Calculated properties

oxygen vacancy (V_O) in low-density amorphous InGaZnO₄ (ρ = 5.53 g/cm³) (168-atom model no. 3) was studied in HSE06 (relaxed in HSE06) (remark: a learned potential made the glass; not checked against measurements; the RPA puts such levels lower in energy), where its transition level below conduction band (+2/0, between each charge's most stable site) equals -0.03 eV.